Simulation summary

| Formula | Symmetry | System | experiment | Method | Remark | Net magnetic moment [μB per atom] |
|---|---|---|---|---|---|---|
| L12 MnPt3 | Pm-3m | - | saturation moment per atom 1.01 μB (Cu3Au type, 0 K, ordered state) | PBE | - | 1.07 |
| KMnTa2O7 | Pmc21 | - | - | PBE+U | - | 0.36 |
| K2OsCl5Br | I4mm | - | - | HSE06 | - | 0.22 |
| FePtNi4 | P3m1 | (0001) plane strained biaxially by +1% | - | PBEsol | - | 0.90 |
| CoNiAl2 | P2/m | +1.5% biaxial strain in the (010) plane | - | WC | - | 0.20 |
| TiCl3 | - | free-standing 2D crystal | - | WC | - | 0.25 |
| Gd2Au2GaP | P-6m2 | at 8 gigapascals | - | PBEsol | - | 2.37 |
| Mn2HgF6 | P4_2/mnm | - | - | r2SCAN | - | 0.00 |
| Fe2Co | I4/mmm | - | - | PBEsol | not the ground state; doubtful | 1.53 |
| FeWS3Se | P3m1 | - | - | rev-vdW-DF2 | - | 0.29 |
| Mn2TlP3 | P-6m2 | at 9 gigapascals | - | PBEsol | - | 0.28 |
| Mn6InZnN2 | P4/mmm | lattice parameters set to Mn6AgZnN2 values | - | PBEsol | - | 0.69 |
| InScMn2O6 | P-3m1 | ferromagnetically ordered | - | PBEsol | - | 0.74 |
| α′-CoFe | - | ε_[110] = -2%, uniaxial | unstrained CoFe (Pm-3m): saturation moment per atom 2.4 μB (nearly complete atomic order) | WC | - | 2.25 |
| NbCr3O8 | Pm | - | - | PBE | - | 0.58 |
| BaFe4Sn2 | I4/mcm | - | - | PBE | - | 1.35 |